Calculated properties

According to PBEsol with a finer k-mesh on r²SCAN+rVV10 geometries, (001)-oriented polar orthorhombic Hf0.5Zr0.5O2 (space group Pca2_1) between short-circuited (110)-oriented tungsten electrodes (8 cation planes, ordered alloy, bcc W strained to fit the film, single-domain abrupt model, P vs cubic fluorite, top-interface electrode layer of Pt instead of W, P↓ away from the top) (remark: the same calculation in HSE06 missed its lab check; an electrode reconstructed) has an electron SBH at the interface on the tail side of the polarization vector of 1.96 eV, an n-type SBH (polarization into the interface) of 1.78 eV, an E_F − E_V at the interface that the polarisation points away from of 2.06 eV and a hole barrier height for polarization directed toward the interface of 2.24 eV. According to r2SCAN, near-interfacial oxygen vacancy in the SiO2/Si(001) system (5.9 Å into the amorphous SiO2 from interface 1, total charge 0, reaction: Si-Si + HCl → Si-Cl + H-Si) (remark: one path at one site in one model; may include a change elsewhere in the stack; not checked against measurements) has a forward activation energy of 1.94 eV, a barrier height for the reverse reaction of 1.51 eV and a reaction energy of 0.43 eV.